{"compound": "In2IrO6", "space_group": "P42/mnm, tetragonal", "method": "r2SCAN meta-GGA", "remark": "may be too low, without LO-TO splitting", "largest phonon frequency in the Brillouin zone [cm-1]": 757}
{"compound": "Ba2Zn2AsPO", "space_group": "Cm", "method": "r2SCAN meta-GGA", "largest phonon frequency in the Brillouin zone [cm-1]": 451, "maximum longitudinal phonon frequency at the Gamma point [cm-1]": 451, "phonon band center [cm-1]": 161, "Debye temperature θ_D from the average phonon frequency [K]": 308, "largest gap in the vibrational density of states (VDOS) [cm-1]": 62, "zero-point energy [meV per atom]": 29.9}
{"compound": "GeVO2", "space_group": "C2/m, monoclinic", "method": "r2SCAN+U", "remark": "has imaginary modes; may be too low, without LO-TO splitting", "largest phonon frequency in the Brillouin zone [cm-1]": 577}
{"compound": "Ba3SrN2F2", "space_group": "Cm, monoclinic", "method": "r2SCAN meta-GGA", "largest phonon frequency in the Brillouin zone [cm-1]": 452, "maximum longitudinal phonon frequency at the Gamma point [cm-1]": 451, "phonon band center [cm-1]": 158, "Debye temperature θ_D from the average phonon frequency [K]": 303, "largest gap in the vibrational density of states (VDOS) [cm-1]": 0, "zero-point energy [meV per atom]": 29.4}